| Compound | Space group | Case | Method | Result |
|---|---|---|---|---|
| monoclinic CuAgZnSiSe2Te2 | C2 | - | PET-OMAD-S (machine-learned potential) | polycrystalline shear wave velocity 1.893 km s⁻¹; Debye temperature from elastic constants 217.0 K |
| CdHgSeTe | P3m1 | neutral Hg-on-Te antisite (next to 1 Cd and 3 Hg), 32-atom cell | HSE06 | calculated largest E_g near the Fermi energy 0.259 eV; calculated occupied-unoccupied gap 0.259 eV |